Simulation summary

A (010) film of Ta2NbP (about 14 Å thick (on the ordered crystal's own axes), with V for the outermost Nb) was studied in HSE03, where its vacuum work function equals 4.55 eV.

The (0 1 0) surface of Pt5Al (Cmmm) (film 11.7 angstroms in thickness) was studied in DFT-LDA (remark: doubtful), where its near-Fermi-level density of states (DOS, window half-width ≈ 0.2 eV) equals 0.811 states/eV per atom.

A neutral La vacancy (site 1 of 4) in La4Y2O9 (Cm) (30-atom cell) was studied in hybrid DFT (HSE06), where its calculated max. energy gap near E_F equals 2.734 eV, its calculated gap between the highest occupied and lowest unoccupied levels equals 2.065 eV, its total spin moment m_s of the cell equals 3 Bohr magnetons and its maximum atom-resolved spin moment equals 0.776 Bohr magnetons.

Within rMS-RPBEl, a neutral magnesium vacancy (VMg) (site 2 of 5) in Mg15Mn (P-6m2) (simulation box of 48 atoms) is found to have a near-Fermi-level density of states (DOS, window half-width ≈ 0.4 eV) of 0.404 states/eV per atom, a spin polarisation near the Fermi level of -16.87 %, a total spin moment m_s of the cell of 12.08 Bohr magnetons and a maximum atom-resolved spin moment of 4.012 Bohr magnetons.